| crystal | system | theory | Sn–F distance (bond formed in the reaction) [angstrom] | Sn-F Mayer bond order (bond formed by the reaction) |
|---|---|---|---|---|
| product complex for the gas-phase ligand-exchange reaction TiF<sub>4</sub> + SnCl<sub>4</sub> → TiClF<sub>3</sub> + SnCl<sub>3</sub>F | calculated as a singlet | ωB97X-D3(BJ) | 1.98 | 0.55 |